DFT results

NbTiCl8 [C2] was studied in r2SCAN+rVV10, where its volume equals 24 Å³/atom.

Within r2SCAN+rVV10, cubic elpasolite LaLiCs2Br6 is found to have a crystallographic density D_x of 4.22 g cm⁻³ and a cohesive energy E_c of 3.74 eV/atom. When LaLiCs2Br6 (elpasolite, Fm-3m) is measured, the density is 4.2 g/cm³ (single crystal, Ce-doped).

Within DFT (r2SCAN), MoCaSr2O6 [R3] is found to have a crystallographic density D_x of 4.61 g cm⁻³, a decomposition energy (negative if stable) of 83 meV per atom and a cohesive energy E_c of 5.68 eV/atom.

MnSe2O5 [C2/c] was studied in r2SCAN+U+rVV10, where its net magnetic moment μ equals 0.0 μB/atom.